beta-Ga2O3, Fe at the Ga position neighboring Si at the Ga position (FeGa–SiGa), charge +1, spin 5/2, on the Ga site with 4 O at a mean 1.84 Å and the Ga site with 6 O at a mean 2.00 Å, about Cs symmetry, nucleus: Ga with 4 O at 1.83 to 1.87 Å, 3.34 Å from the atom with the most spin, mean of 2 alike; r²SCAN on HSE06 geometries (remark: the isotropic part lacks core polarization; in a test radical the isotropic part was over 25% off the all-electron value); isotropic ⁶⁹Ga hyperfine coupling a 5.02 MHz; axial ⁶⁹Ga hyperfine coupling b (A∥ = a + 2b) 0.77 MHz
wurtzite GaN (P63mc, #186), As at the N position neighboring Li at the Ga position (AsN–LiGa), charge -1, spin 1/2, about C3v symmetry, nucleus: Ga with 4 N at 1.90 to 1.97 Å and 1 Li at 2.64 Å, 4.64 Å from the atom with the most spin, mean of 3 alike; PBEsol on HSE06 geometries (remark: the isotropic part lacks core polarization); isotropic ⁶⁹Ga hyperfine coupling a 4.83 MHz; axial ⁶⁹Ga hyperfine coupling b (A∥ = a + 2b) 3.93 MHz
cubic GaAs, B at the Ga position neighboring the Ga vacancy (BGa–VGa), charge -2, spin 1/2, about Cs symmetry, nucleus: Ga with 4 As at 2.45 to 2.49 Å, 6.1 Å from the atom with the most spin, mean of 2 alike; r²SCAN on HSE06 geometries (remark: the isotropic part lacks core polarization; in a test radical the isotropic part was over 25% off the all-electron value); isotropic ⁶⁹Ga hyperfine coupling a 46.6 MHz; axial ⁶⁹Ga hyperfine coupling b (A∥ = a + 2b) 5.99 MHz
zinc-blende GaP (F-43m, #216), Mg at the Ga position neighboring the P vacancy (MgGa–VP), charge -1, spin 1/2, about Cs symmetry, nucleus: Ga with 4 P at 2.36 to 2.37 Å, 3.98 Å from the atom with the most spin; DFT-HSE06 (remark: the isotropic part lacks core polarization); isotropic ⁶⁹Ga hyperfine coupling a 78.8 MHz; axial ⁶⁹Ga hyperfine coupling b (A∥ = a + 2b) 3.78 MHz